Calculated properties

Formula, Symmetry, System, Theory, Remark, Result
amorphous In-Ga-Zn-O (In:Ga:Zn = 1:1:2), -, "O atom (bonded to 2 In, 1 Ga and 2 Zn; 3.97 Å from the defect) at interstitial H (charge -1; as H on metal; nearest metals Ga at 1.6 Å, Ga at 2.4 Å, In at 2.4 Å, Zn at 2.5 Å and Zn at 3.2 Å)", HSE06 on r2SCAN geometries, such values missed their lab check; a learned potential made the glass; usually not the lowest form at this charge, ¹⁷O NMR quadrupolar coupling parameter C_Q 2.20 MHz
clean Cu(111), -, "reaction Hf(OtBu)4 → C16H35HfO4* + H* (by C-H scission; Hf(OtBu)4 = tetrakis(tert-butoxo)hafnium) at a full inhibitor layer of acetylacetone (enol) (bound by Hacac → C5H7O2* + ½ H2; 2.7 per nm²), 1.48 nm² cell, gas at 10 Pa", transition-state theory on r2SCAN+rVV10, "not checked against measurements; assumes that the H is carried off; the inhibitors move aside, over an unknown barrier; with estimated vibrations", "log10(net TOF / s⁻¹) at 150 °C, without competing reactions -12.1; log10(net TOF / s⁻¹) at 250 °C, without competing reactions -10.9; log10(net TOF / s⁻¹) at 350 °C, without competing reactions -10.0"
AlH(CH3)2I(ads) on Al3Sc(111) with Al/Sc termination, -, -, RPBE//rev-vdW-DF2, "the same calculation in rev-vdW-DF2 missed its lab check; some starts fell apart, so it may be short-lived", "formation energy relative to Al(s), CH4(g), HI(g) and H2(g) -0.32 eV"
the aqueous cleavage of the Si-O bond of Si(OSiH3)2(OH)-OSiH3 (a cluster model of SiO2) by HF with HCl, -, "3 further explicit waters, etchant at 1 mol/L, its parts already together, associative path", LC-ωPBE-D3(BJ)/SMD//B3LYP-D4, "this method missed its lab check; in ωB97M-V/SMD it lies below a neighboring minimum, so is no barrier from that side", Gibbs free energy change from the isolated reactants to the second transition state (hydrogen transfer) at 25 °C 44.3 kJ/mol
MeOH adsorbed on α-cristobalite SiO2(101) with 4.9 F per nm², -, "coverage 0.61 per nm², intact", ωB97M-V//r2SCAN+rVV10, not checked against measurements, "E_slab+ads − E_slab − E_ads,free -0.44 eV"
zinc-blende AlP, F-43m, "Be on Al's site, with the pure elements as reservoirs", rev-vdW-DF2 with HSE06 band edges, not checked against measurements, formation energy with the Fermi level at midgap 1.05 eV; most stable charge state with the Fermi level at midgap -1 e
low-density a-InGaZnO4 (ρ = 5.53 g/cm³), -, "In atom (bonded to 5 O; to 6 O without the defect; 2.46 Å from the defect) at interstitial H (charge -1; as H on metal; nearest metals Ga at 1.6 Å, In at 2.5 Å, In at 2.5 Å, Zn at 2.6 Å and Ga at 2.6 Å)", LAK on r2SCAN geometries, "such values missed their lab check, which had only other elements; a learned potential made the glass; usually not the lowest form at this charge", nuclear quadrupole interaction constant C_Q(¹¹⁵In) -231 MHz
"SiH4 adsorbed on amorphous Si3N4 (NH2: 4.3 nm⁻², NH: 4.3 nm⁻²)", -, "coverage 0.86 per nm², intact", r2SCAN+rVV10, "one small patch, and a learned potential made the glass; the surface is metastable, as it has a lower form", distortion energy of the surface on adsorption 0.02 eV; adsorbate contribution to the deformation energy 0.03 eV; interaction energy between the deformed adsorbate and the deformed surface -0.42 eV; change in nonlocal dispersion energy on adsorption -0.20 eV; change in zero-point energy upon adsorption 0.06 eV; maximum adsorbate vibrational wavenumber (harmonic approximation) 2267 cm^-1
surface reaction Al(CH3)2Cl(ads) + TaCl5(ads) → Al(CH3)2Cl2(ads) + TaCl4(ads) on Al-terminated Al3Ta(110), -, -, harmonic transition-state theory on r2SCAN+rVV10//rev-vdW-DF2, the same calculation in rev-vdW-DF2 missed its lab check on barriers; further bonds break past the saddle, "log10 k_fwd (s⁻¹ per site, unit coverages) at 200 °C 4.6; log10 k_fwd (s⁻¹ per site, unit coverages) at 300 °C 6.1; log10 k_fwd (s⁻¹ per site, unit coverages) at 400 °C 7.1"
dissociation of cyclo[C(CH2CH3)(SiI2)CHCHCHCH]* into cyclo[C(CH2CH3)(SiI)CHCHCHCH]* and I* on the Si-terminated IrSi(011) surface (axes b < a < c), -, -, harmonic transition-state theory on r2SCAN+rVV10//rev-vdW-DF2, the same calculation in rev-vdW-DF2 missed its lab check on barriers, log10 of the forward rate constant in s⁻¹ at 200 °C 10.4; log10 of the forward rate constant in s⁻¹ at 300 °C 10.8; log10 of the forward rate constant in s⁻¹ at 400 °C 11.0; base-10 logarithm of the per-site reverse rate constant in s⁻¹ at 300 °C and unit coverages 9.7
a-GaZnO (Ga:Zn = 1:2), -, "Zn atom (neighbours O at 1.94, 1.96, 1.98, 2.11 and 2.44 Å; nearest metal Zn at 2.69 Å; 4.85 Å from the defect) at an O vacancy (charge +1; the missing O was bonded to 1 Ga and 2 Zn; nearest metals Zn at 1.4 Å, Ga at 1.8 Å, Zn at 3.0 Å, Zn at 3.3 Å and Ga at 3.4 Å)", HSE06 on r2SCAN geometries, not checked against measurements; a learned potential made the glass; the isotropic part lacks core polarization; this form is never the stable one in HSE06, isotropic ⁶⁷Zn hyperfine coupling constant 12.1 MHz; smallest-magnitude principal value of the ⁶⁷Zn hyperfine tensor 11.2 MHz; principal ⁶⁷Zn hyperfine coupling constant of intermediate magnitude 11.4 MHz; largest-magnitude ⁶⁷Zn A-tensor principal component 13.6 MHz
"benzotriazole adsorbed on W(110), with half a layer of O in threefold hollows (2×1)", -, "coverage 0.88 per nm², intact", r2SCAN+rVV10, -, length of the shortest adsorbate-to-surface N-W bond 2.09 Å; maximum adsorption-induced N–N bond length change 0.087 Å; maximum change in C–N bond length upon adsorption 0.020 Å; maximum adsorption-induced C–C bond length change -0.011 Å
Pd2Si, P-62m, "H trapped at a vacancy of Pd, the lowest of the inequivalent Pd sites, H next to 2 Pd", r2SCAN meta-GGA, -, d_min(H-Pd) 1.76 Å; distance from H to the nearest ideal Pd lattice site (vacant) 1.18 Å
Be-substituted wurtzite ZnO (8.33% cation-site substitution), -, "(0001) film at +1% biaxial strain, one quasi-random Zn44Be4O48 cell, single domain", r2SCAN meta-GGA, not checked against measurements, "piezoelectric stress coefficient e33 1.36 C/m2; piezoelectric stress coefficient e31 -0.54 C/m2; piezoelectric stress coefficient e15 -0.44 C/m2; clamped-film piezoelectric coefficient e31,f -1.23 C/m2"
gas-phase reaction [In(OMe)]2 → 2 In(OMe), -, -, r2SCAN-D4//PBE0-D3(BJ), not checked against measurements, dissociation enthalpy at 298 K 158.3 kJ/mol
Mo on S's site in free-standing monolayer MoS2 (2H) under 2% biaxial compression, -, -, rev-vdW-DF2, -, stable charge state at midgap Fermi level 0.00 e